Computed values

Task: estimate the r²SCAN result for trigonal hafnium germanide (HfGe3) (#164).
Answer: enthalpy of formation -0.03 eV/atom

Task: estimate the r²SCAN result for α-CsHF2 (I4/mcm).
Answer: average volume per atom 18.3 Å3/atom

Q: What does r2SCAN+rVV10 give for triclinic aluminum hafnium sulfide (Al2HfS5) (#2) (treated as non-magnetic)?
A: The mass density is 4.01 g/cc and the cohesive energy per atom is 5.07 eV/atom.

Q: What does r2SCAN+rVV10 give for monoclinic Mo(NH3)4O(OH)·2H2O (#8)?
A: The max. atomic moment is 1.28 Bohr magnetons and the spontaneous magnetization is 0.00 T.

Q: What does r2SCAN+U give for tetragonal silver copper oxide (Ag2Cu2O3) (#141)?
A: The max. atomic moment is 0.63 Bohr magnetons, the spontaneous magnetization is 0.00 T and the energy advantage of parallel spin alignment over the best alternative arrangement is -27 meV per magnetic atom.

Q: What does r2SCAN+rVV10 give for the (110) surface of tetragonal cesium vanadium sulfide (Cs4VS4) (#137)?
A: The surface energy is 0.18 J/m².

Task: estimate the r²SCAN result for monoclinic copper titanium oxide (Cu2TiO5) (#5).
Answer: mass density 4.91 g/cc, energy relative to competing phases 65 meV/atom and cohesive energy per atom 4.91 eV/atom

Q: What does r2SCAN+rVV10 give for the (112) surface of tetragonal Cr3Mn2 intermetallic (#139)?
A: The surface energy is 2.36 J/m².

Q: What does r²SCAN give for monoclinic BaGe2N5Nb (#14)?
A: The average volume per atom is 15.5 Å3/atom.

Task: estimate the r2SCAN+U result for orthorhombic FeGaMg2Mo2O8 (#51).
Answer: net magnetic moment μ 0.00 μB/atom

Task: estimate the PBEsol result for cubic BCGa2Sc6 (#225).
Answer: net magnetic moment μ 0.00 μB/atom

Q: What does r²SCAN give for monoclinic S6Sb3Sc (#11)?
A: The enthalpy of formation is -0.75 eV/atom.

Q: What does PBEsol give for the (001) surface of Mg2Pt2H (Cmce)?
A: The surface energy is 1.23 J/m².

Task: estimate the r2SCAN+rVV10 result for triclinic AuNNiO5 (#2).
Answer: average volume per atom 11.9 Å3/atom

Q: What does r2SCAN+rVV10 give for orthorhombic tantalum nickel telluride (TaNi2Te2) (#62)?
A: The theoretical bandgap energy is 0.00 eV.

Q: What does PBEsol+DMFT at 600 K with a fixed double counting give for trigonal K3Nb2Te8Ti2Tl (#164) (double counting: fixed, bands: pbesol, kelvin: 600)?
A: The DMFT magnetic-ion character of the band-edge states (lesser of the two edge values, 0 if there is no gap or a broad band defines it) is 0.00 %.

Task: estimate the r2SCANh result for orthorhombic calcium hafnium tantalum oxide (CaHf2TaO6) (#71).
Answer: net magnetic moment μ 0.00 μB/atom

Q: What does r²SCAN give for the D03 Ta3W (111) surface?
A: The workfunction is 3.91 eV.

Q: What does r2SCAN+U give for the (001) surface of orthorhombic manganese iron fluoride (MnFeF5) (#63) (remark: perhaps lowered by a distortion)?
A: The surface energy is 0.50 J/m².

Task: estimate the derived from diffusion Monte Carlo on cohesion (with LDA's fixed nodes) and from the RPA on formation and cohesion (on r2SCAN's orbitals) result for Mg3Te2Se (Cc).
Answer: amount by which the random phase approximation underestimates the cohesive energy 0.22 eV/atom

Q: What does r²SCAN give for Sc4CoRu7Sb4 (P-43m) (remark: the magnetic order is undecided)?
A: The net magnetic moment μ is 0.07 μB/atom.

Q: What does r²SCAN give for the (11-20) surface of rhombohedral yttrium nickel aluminum oxide (Y3Ni2Al3O12) (#148)?
A: The surface energy is 1.59 J/m².

Task: estimate the r²SCAN result for trigonal gallium germanide (Ga2Ge7) (#164).
Answer: enthalpy of formation 0.02 eV/atom

Q: What does AFQMC on cohesion (with the RPA's size correction) give for GaAlP2 (P-4m2)?
A: The AFQMC cohesive energy is 4.03 eV/atom and the proportion of the cohesion energy arising from correlation effects is 41 %.

Q: What does r²SCAN give for TiCr2In (I4/mmm)?
A: The net magnetic moment μ is 0.00 μB/atom.

Task: estimate the r2SCAN+rVV10 result for orthorhombic barium calcium gold arsenide (BaCaAu2As2) (#58).
Answer: enthalpy of formation -0.99 eV/atom

Task: estimate the HSE06 result for triclinic KLaNa13O20Si4Tc (#1).
Answer: theoretical bandgap energy 1.81 eV

Q: What does r²SCAN give for monoclinic manganese ruthenium boride (Mn22RuB6) (#8)?
A: The average volume per atom is 11.3 Å3/atom.

Task: estimate the HSE06 result for rhombohedral BiIrKMgO6 (#146).
Answer: theoretical bandgap energy 1.31 eV

Task: estimate the r2SCAN+rVV10 result for rhombohedral Pb5Po2S3 (#166).
Answer: mass density 8.51 g/cc and cohesive energy per atom 3.42 eV/atom

Task: estimate the r2SCAN+rVV10 result for NaLiBeS2 (P3m1).
Answer: bulk modulus B0 51 GPa

Q: What does r2SCAN+U give for monoclinic cobalt fluoride (Co2F7) (#15)?
A: The theoretical minimum direct band gap is 0.76 eV.